formula	space group	system	functional	remark	result
L12 Fe3Pt	Pm-3m	(111) surface, 4.3 Å film	DFT-PBE	-	average nearest-neighbour interatomic distance 2.611 Å; separation of the film's two opposite outermost atomic planes 2.170 Å; shortest interatomic distance d$_{min}$ 2.598 Å
(110)-oriented Fe$_{2}$CoCu surface	Pmmm	d$_{slab}$ = 6.2 Å	DFT-PBE	-	average nearest-neighbour interatomic distance 2.487 Å; separation of the film's two opposite outermost atomic planes 4.256 Å; shortest interatomic distance d$_{min}$ 2.440 Å
(101)-oriented CuO surface	P4$_{2}$/mmc	d$_{slab}$ = 10.1 Å	DFT-PBEsol	-	average nearest-neighbour interatomic distance 1.874 Å; separation of the film's two opposite outermost atomic planes 8.582 Å; shortest interatomic distance d$_{min}$ 1.822 Å
(10-10)-oriented KMgSb surface	P6$_{3}$mc	d$_{slab}$ = 4.2 Å	DFT-PBEsol	-	average nearest-neighbour interatomic distance 2.861 Å; separation of the film's two opposite outermost atomic planes 5.347 Å; shortest interatomic distance d$_{min}$ 2.626 Å
(110)-oriented L10 NiCu surface	P4/mmm	d$_{slab}$ = 7.1 Å	DFT-PBE	-	average nearest-neighbour interatomic distance 2.464 Å; separation of the film's two opposite outermost atomic planes 5.326 Å; shortest interatomic distance d$_{min}$ 2.439 Å
(110)-oriented Li$_{3}$As surface	Fm-3m	d$_{slab}$ = 6.5 Å	DFT-PBE	-	average nearest-neighbour interatomic distance 2.541 Å; separation of the film's two opposite outermost atomic planes 4.588 Å; shortest interatomic distance d$_{min}$ 2.484 Å
ordered Cd$_{0.5}$Zn$_{0.5}$Cl$_{2}$	C2/m	sheet, 2L	PBE+D3(BJ)	-	average nearest-neighbour interatomic distance 2.513 Å; vertical distance between the top and bottom atoms 8.740 Å; average layer spacing d$_{avg}$ 5.861 Å
Al$_{3}$In$_{2}$GaSe$_{6}$	-	sheet	DFT-PBE	-	average nearest-neighbour interatomic distance 2.486 Å; vertical distance between the top and bottom atoms 5.046 Å; cell parameter a 6.723 Å; In–neighbour distance averaged over the 4 closest atoms 2.709 Å; Al–neighbour distance averaged over the 4 closest atoms 2.493 Å
(110)-oriented cubic AlSb surface	-	d$_{slab}$ = 8.7 Å	DFT-PBEsol	-	average nearest-neighbour interatomic distance 2.659 Å; separation of the film's two opposite outermost atomic planes 7.133 Å; shortest interatomic distance d$_{min}$ 2.649 Å
Sc$_{2}$O$_{3}$	-	(0001) film, t ≈ 7 Å, outermost O atoms replaced with S	DFT-PBEsol	-	average nearest-neighbour interatomic distance 2.320 Å; vertical distance between the top and bottom atoms 6.041 Å; separation between a replacement atom and the closest atom in the rest of the thin film 2.369 Å
(11-20)-oriented Co$_{2}$PtNi$_{2}$ surface	R3m	d$_{slab}$ = 3.9 Å	DFT-PBEsol	-	average nearest-neighbour interatomic distance 2.347 Å; separation of the film's two opposite outermost atomic planes 2.742 Å; shortest interatomic distance d$_{min}$ 2.191 Å
(001)-oriented Pt$_{2}$Ni$_{3}$ surface	C2/m	d$_{slab}$ = 12.4 Å	DFT-PBEsol	-	average nearest-neighbour interatomic distance 2.498 Å; separation of the film's two opposite outermost atomic planes 11.24 Å; shortest interatomic distance d$_{min}$ 2.452 Å
Cs$_{2}$PtBr$_{6}$	-	(110) film, film thickness ~8 Å, plane indexed on the ordered lattice, Cl replacing the outermost Br atoms	DFT-PBE	-	average nearest-neighbour interatomic distance 2.709 Å; vertical distance between the top and bottom atoms 6.761 Å; separation between a replacement atom and the closest atom in the rest of the thin film 2.356 Å
(0001)-oriented alpha-Ti surface	P6$_{3}$/mmc	d$_{slab}$ = 18.3 Å	DFT-PBEsol	-	average nearest-neighbour interatomic distance 2.777 Å; separation of the film's two opposite outermost atomic planes 15.87 Å; shortest interatomic distance d$_{min}$ 2.718 Å
(010)-oriented PtNiSi$_{2}$ surface	Pmc2$_{1}$	d$_{slab}$ = 5.8 Å	DFT-PBEsol	-	average nearest-neighbour interatomic distance 2.299 Å; separation of the film's two opposite outermost atomic planes 4.505 Å; shortest interatomic distance d$_{min}$ 2.274 Å
Al4P2S3	P-6m2	(11-20) surface, 15.1 Å film	DFT-PBE	-	average nearest-neighbour interatomic distance 2.305 Å; separation of the film's two opposite outermost atomic planes 15.74 Å; shortest interatomic distance d$_{min}$ 2.194 Å
(11-20)-oriented ordered Mg$_{0.75}$Zn$_{0.25}$S surface	P-6m2	d$_{slab}$ = 8.4 Å	DFT-PBEsol	-	average nearest-neighbour interatomic distance 2.380 Å; separation of the film's two opposite outermost atomic planes 6.676 Å; shortest interatomic distance d$_{min}$ 2.264 Å
(100)-oriented MnP-type ZrTe surface	Pnma	d$_{slab}$ = 14.8 Å	DFT-PBE	-	average nearest-neighbour interatomic distance 2.915 Å; separation of the film's two opposite outermost atomic planes 14.31 Å; shortest interatomic distance d$_{min}$ 2.867 Å
(010)-oriented CsCrCl$_{3}$ surface	C2/m	d$_{slab}$ = 10.7 Å	DFT-PBEsol	not the ground state	average nearest-neighbour interatomic distance 2.578 Å; separation of the film's two opposite outermost atomic planes 10.30 Å; shortest interatomic distance d$_{min}$ 2.344 Å
(010)-oriented CoNiGeSi surface	Pmn2$_{1}$	d$_{slab}$ = 16.0 Å	DFT-PBE	-	average nearest-neighbour interatomic distance 2.318 Å; separation of the film's two opposite outermost atomic planes 15.18 Å; shortest interatomic distance d$_{min}$ 2.269 Å
(11-20)-oriented Pb$_{4}$SnSeTe$_{4}$ surface	R3m	d$_{slab}$ = 6.8 Å	DFT-PBEsol	-	average nearest-neighbour interatomic distance 2.893 Å; separation of the film's two opposite outermost atomic planes 4.560 Å; shortest interatomic distance d$_{min}$ 2.557 Å
(11-20)-oriented ScAlO$_{3}$ surface	R3c	d$_{slab}$ = 7.6 Å	DFT-PBEsol	-	average nearest-neighbour interatomic distance 1.895 Å; separation of the film's two opposite outermost atomic planes 6.646 Å; shortest interatomic distance d$_{min}$ 1.806 Å
(010)-oriented AlIn$_{5}$As$_{6}$ surface	Cm	d$_{slab}$ = 6.4 Å	DFT-PBEsol	-	average nearest-neighbour interatomic distance 2.570 Å; separation of the film's two opposite outermost atomic planes 4.862 Å; shortest interatomic distance d$_{min}$ 2.495 Å
(001)-oriented Ti$_{2}$Pd$_{3}$ surface	Cmcm	d$_{slab}$ = 9.1 Å	DFT-PBEsol	-	average nearest-neighbour interatomic distance 2.566 Å; separation of the film's two opposite outermost atomic planes 6.790 Å; shortest interatomic distance d$_{min}$ 2.548 Å
ordered GaTe$_{0.5}$Se$_{0.5}$	R3m	sheet, 3L	PBE+D3(BJ)	-	average nearest-neighbour interatomic distance 2.513 Å; vertical distance between the top and bottom atoms 21.02 Å; average layer spacing d$_{avg}$ 8.062 Å
Ga$_{6}$Se$_{3}$Te$_{2}$S	-	sheet	DFT-PBEsol	-	average nearest-neighbour interatomic distance 2.442 Å; vertical distance between the top and bottom atoms 4.966 Å; cell parameter a 6.606 Å; Ga–neighbour distance averaged over the 4 closest atoms 2.487 Å
(11-20)-oriented Mg$_{2}$AsI surface	R3m	d$_{slab}$ = 4.5 Å	DFT-PBE	-	average nearest-neighbour interatomic distance 2.583 Å; separation of the film's two opposite outermost atomic planes 3.042 Å; shortest interatomic distance d$_{min}$ 2.488 Å
HfO$_{2}$	-	(001) film, t ≈ 8 Å, outermost O atoms replaced with S	DFT-PBEsol	-	average nearest-neighbour interatomic distance 2.123 Å; vertical distance between the top and bottom atoms 8.221 Å; separation between a replacement atom and the closest atom in the rest of the thin film 2.412 Å
(100)-oriented BaFe$_{2}$PAs surface	I4mm	d$_{slab}$ = 3.9 Å	DFT-PBE	doubtful	average nearest-neighbour interatomic distance 2.417 Å; separation of the film's two opposite outermost atomic planes 3.242 Å; shortest interatomic distance d$_{min}$ 2.122 Å
B2 IrAl	Pm-3m	(110) surface, 4.2 Å film	DFT-PBEsol	-	average nearest-neighbour interatomic distance 2.583 Å; separation of the film's two opposite outermost atomic planes 2.232 Å; shortest interatomic distance d$_{min}$ 2.583 Å
TbLaTe$_{6}$	Amm2	sheet, layer number N = 1	PBE+D3(BJ)	not the ground state	average nearest-neighbour interatomic distance 3.138 Å; vertical distance between the top and bottom atoms 9.250 Å; cell parameter a 4.352 Å
Pt2GeSi	Pmma	(100) surface, 7.5 Å film	DFT-PBE	-	average nearest-neighbour interatomic distance 2.473 Å; separation of the film's two opposite outermost atomic planes 5.284 Å; shortest interatomic distance d$_{min}$ 2.468 Å